Computed values

| formula | space group | system | functional | shear stress (true) at 1.4% applied shear strain [GPa] | shear stress (true) at 3.5% applied shear strain [GPa] | shear stress (true) at 7% applied shear strain [GPa] | shear stress (true) at 10.5% applied shear strain [GPa] | shear stress (true) at 12.2% applied shear strain [GPa] | shear stress (true) at 14% applied shear strain [GPa] |
|---|---|---|---|---|---|---|---|---|---|
| cubic nickel (Ni) | Fm-3m | sheared along [11-2] on (111), cell otherwise free to relax | r2SCAN meta-GGA | 1.19 | 2.73 | 4.71 | 5.98 | 6.28 | 6.36 |